DFT results

vdW-DF2 gives Bi substituting for Si (Bi(Si)) (site 3 of 3) in pentaniobium trisilicide [Fmmm, #69] (1 in every 12 substituted) a substitution energy of 4.31 eV.
PET-OMat-S (machine-learned potential) gives ordered Pt3Ge1.5Si0.5 (010) [Amm2, #38] (3.5 Å thick film) a surface energy of 0.70 J/m2.
DFT-r2SCAN gives a neutral Y antisite on the Al site (Y(Al)) in MgYScAl [F-43m, #216] (simulation box of 32 atoms) a mean outward shift of the defect site's first shell of neighbours of 0.074 Å and a largest shift of a host atom of 0.184 Å.
DFT-HSE06 gives the (010) surface of ZnSiO3 [Pnc2] (3.6 Å film) an ionization energy of 7.22 eV.
AM05 gives Mn substituting for Cu (Mn(Cu)) in stannite-type Cu2HgSnTe4 (1 in every 8 substituted) (remark: doubtful: the moment doesn't fit the electron count, so bands are partly filled on this k-mesh) a net spin moment of the cell of 4.75 μB and a largest spin moment on one atom of 4.310 μB.
SOGGA predicts that a neutral N interstitial in CaFe2Al3 [Cmcm] (24-atom cell, from the pure elements) (remark: doubtful: it includes the strain energy of another functional's geometry) has a formation energy of -1.52 eV.
vdW-DF3-opt2 predicts that Cu9AlIn2 [Immm, #71] (remark: doubtful: it includes the strain energy of another functional's geometry) has a formation energy of -0.03 eV/atom.
DFT-HSE06 predicts that La8AuZn2 (100) [C2/m, #12] (9.0 Å thick film) has a theoretical band gap of 0.00 eV.
DFT-HSE06 predicts that a neutral Ba vacancy defect (Vac(Ba)) in Ba2LaTi2O7 [I4/mmm, #139] (24-atom host supercell, chemical potentials taken from the elemental phases) (remark: doubtful: it includes the strain energy of another functional's geometry) has a formation energy of 1.05 eV.
r2SCAN+rVV10 gives the (010) surface of Fr2Na3Br5 [C2/m] (9.3 Å film) an ionization energy of 6.08 eV.
DFT-HSE06 gives lithium metaantimonate (11-20) [R-3c, #167] (5.2 Å thick film) a surface energy of 1.36 J/m2.
r2SCAN+D3(BJ) gives Pt3Pd3S11Cl [Cm, #8] (close dopant pair) a lattice constant a of 14.96 Å, a lattice constant b of 10.54 Å, a lattice constant c of 11.20 Å and a shortest distance between the two Cl atoms of 3.314 Å.